Computed values

Within DFT (r2SCAN), La3Ni2B2N3 (I4/mmm) is found to have a formation energy of -1.1 eV/atom.
Within DFT (r2SCAN), double perovskite Ca2FeMoO6 is found to have a bulk modulus of 172 GPa.
Within DFT (r2SCAN), the (110) surface of Ba16YAg8Sc7O32 (I4/mmm) (remark: may be polar) is found to have a surface energy of 1.1 J/m2.
K_{Mg} in B1 MgS was studied in r²SCAN, against HSE06's band edges (remark: with a trapped carrier that spread in a larger cell), where its defect's acceptor level, above the valence-band top equals 0.63 eV and its defect's deepest level, from the nearer band edge equals 0.63 eV.
Within DFT (r2SCAN), Fe5Ni3 (P4/mmm) (elements: metals) is found to have an energy of the cheapest swap of two unlike atoms of 0.13 eV.
BeHgSi2P4 (I-4) was studied in an optimally tuned hybrid (PBE-based, with a spin-orbit correction), where its theoretical excess of the least direct gap over the band gap, by the optimally tuned hybrid equals 0.26 eV.
HfZr2N4 (Cmcm) was studied in hybrid DFT (HSE06), where its theoretical least direct gap equals 0.99 eV, its density equals 8.21 g/cm³ and its energy above competing phases equals 55 meV/atom.
BiAl7Te16O44 (P1) was studied in r²SCANh, where its magnetic moment equals 0.0 μB/atom.
Within r²SCAN+rVV10, La3CuGeSe7 (P63) is found to have a density of 6.00 g/cm³, an energy above competing phases of -48 meV/atom and a cohesive energy of 4.96 eV/atom.
Within r²SCAN+rVV10, K2PdS2 (Immm) is found to have an elongation of the equilibrium shape of 1.654, a flatness of the equilibrium shape of 1.18, a share of the equilibrium shape on its main form of face of 50 %, a mean surface energy of the equilibrium shape of 0.54 J/m², a formation energy of a 5 nm particle of -0.977 eV per atom and a sphericity of the equilibrium shape of 0.88.
Within DFT (r2SCAN), LiHf4N5 (I4/m) is found to have a volume of 11 Å³/atom.
Zr6PtPb2 (P-62m) was studied in r²SCAN+rVV10, where its magnetic moment equals 0.0 μB/atom.
the (013) Ca2MnPt2 surface (Immm) was studied in DFT (r2SCAN), where its surface energy equals 1.0 J/m2.
the (100) ZrTe2 surface (Fd-3m) was studied in DFT (r2SCAN), where its adsorption energy of whole CH4 in r2SCAN equals -0.09 eV.
the (131) Sc5TiN6 surface (C2/m) was studied in DFT (r2SCAN), where its adsorption energy of whole H2 in r2SCAN equals -0.09 eV.
Zn2In2O5 (R3m) was studied in hybrid DFT (HSE06), where its formation energy equals -1.5 eV/atom.